- cubic Cs7Co7O16 [P-43m]: r2SCAN+U calculated Eg 1.7 eV
- Co2ClF3 [P-1]: r2SCAN+U+rVV10 maximum atomic magnetic moment μ_max 2.65 Bohr magnetons, saturation magnetisation μ_0M_s 0.21 T, energy of the lowest non-ferromagnetic order relative to the ferromagnetic state -8 meV per magnetic atom
- black orthorhombic CsPbI3: r2SCAN+rVV10 compression modulus 15 GPa [experiment: bulk modulus 27.7 GPa (orthorhombic Pnma, 298 K, synchrotron XRD)]
- rhombohedral ZnZrO3 [R3m]: r2SCAN mass density 5.71 g/cm3, energy above the convex hull of competing phases 150 meV atom⁻¹, cohesive energy per atom 5.89 eV per atom
- Fe3Ni [Pm-3n]: r2SCAN maximum atomic magnetic moment μ_max 2.88 Bohr magnetons, saturation magnetisation μ_0M_s 2.28 T, abs(P(EF)) 66 %, energy of the lowest non-ferromagnetic order relative to the ferromagnetic state 215 meV per magnetic atom
- tetragonal Ti3OsIr [P4/mmm]: r2SCAN mass density 11.66 g/cm3, energy above the convex hull of competing phases 7 meV atom⁻¹, cohesive energy per atom 6.64 eV per atom, DOS at the Fermi level 0.29 per eV per atom
- Sr2NiFeN2 [P42/mnm]: r2SCAN volume 17 A^3/atom
- monoclinic CrTc2O2F7 [C2/c]: HSE06 volume 13 A^3/atom
- Fe2Ga2Ge3 [P4/nmm]: r2SCAN mass density 6.86 g/cm3, energy above the convex hull of competing phases 144 meV atom⁻¹, cohesive energy per atom 3.73 eV per atom, DOS at the Fermi level 0.31 per eV per atom
- orthorhombic Ni3IrO5 [Pmn21]: r2SCAN+U mass density 8.54 g/cm3, energy above the convex hull of competing phases 53 meV atom⁻¹, DOS at the Fermi level 0.18 per eV per atom
- orthorhombic Pd7In5 [Immm]: the RPA on formation and cohesion (on r2SCAN's orbitals) (remark: from fcc In) formation energy from exact exchange plus RPA correlation (EXX+RPA) -0.59 eV per atom
- triclinic Bi6IrO12 [P-1]: HSE06 calculated Eg 1.4 eV
- monoclinic Y2MgMoO6 [P21/c]: r2SCAN compression modulus 173 GPa
- monoclinic SrHf2CoP4 [P21/m]: r2SCAN+rVV10 (remark: the magnetic order is undecided) maximum atomic magnetic moment μ_max 0.45 Bohr magnetons, saturation magnetisation μ_0M_s 0.03 T, abs(P(EF)) 3 %, energy of the lowest non-ferromagnetic order relative to the ferromagnetic state 0.0 meV per magnetic atom
- orthorhombic MnFeO2(OH) [Pbcn]: r2SCAN+U+rVV10 maximum atomic magnetic moment μ_max 4.12 Bohr magnetons, saturation magnetisation μ_0M_s 0.00 T, energy of the lowest non-ferromagnetic order relative to the ferromagnetic state -98 meV per magnetic atom
- monoclinic Rb2PbSn [C2/c]: HSE06 calculated Eg 0.9 eV